## Ga7InAs7Se (space group P1), intermediate pair configuration
PBEsol results
lattice constant a: 7.771 Å
lattice constant b: 8.171 Å
lattice constant c: 12.56 Å
shortest distance between the two Se atoms: 4.327 Å

## Y4P2S3 (space group P-6m2), I_S, 1 out of 9
LDA results
lattice constant a: 8.128 Å
lattice constant c: 3.748 Å
mean distance from the doped site to its 4 nearest neighbours: 2.899 Å
change in volume per atom: 1.896 %

## Zr3Hf3C2N2 (space group P1)
LDA results
lattice constant a: 3.233 Å
lattice constant b: 5.619 Å
lattice constant c: 7.992 Å

## MoW2Si6 (space group C222)
PBEsol results
lattice constant a: 4.580 Å
lattice constant b: 7.941 Å
lattice constant c: 6.597 Å
density: 8.751 g/cm³
mean distance to the nearest neighbour: 2.558 Å
shortest distance between two atoms: 2.551 Å